First-principles data

We ran r2SCAN+rVV10 on the reaction O-H* + O-Zr(NMe2)3* → (O)2Zr(NMe2)2* + HNMe2 (later ligand exchange; following O-H* + Zr(NMe2)4 → O-Zr(NMe2)3* + HNMe2; the grafted Zr is bonded to one O and one OH of the surface) on α-cristobalite SiO₂(101) surface with 4.9 single silanol groups/nm² (cell area 1.63 nm²) (remark: this method missed its lab check on barriers; the starting surface has a lower form) and found that its activation barrier is 0.02 eV, its reverse barrier (from the adsorbed products) is 1.16 eV and its overall barrier (largest rise from any state to a later one, desorption included) is 0.96 eV.
We ran HSE06-D3(BJ)//r2SCAN+rVV10 on the reaction N-Si(SiCl3)Cl2* + NH2 → N-Si(SiCl3)Cl(NH2)* + Cl (ligand's substitution by a radical; following N-H* + Si2Cl6 → N-Si(SiCl3)Cl2* + HCl; the grafted Si is bonded to one NH of the surface; SiCl3 = trichlorosilyl) on β-Si₃N₄(0001) with respective NH₂ and NH surface densities of 6.0 and 6.0 nm⁻² (cell area 1.50 nm²) (remark: not checked against measurements; a barrierless path may exist) and found that its activation barrier (from the start of the path) is 0.47 eV and its transition-state energy (relative to the separated reactants) is 0.25 eV.